Computed values

molybdenum(VI) sulfide (Imma) by HSE06 => cell volume per atom 18.9 Å^3/atom
MoAgNi2 (I-4m2) by r²SCAN => room-temperature resistivity 30.3 μΩ-cm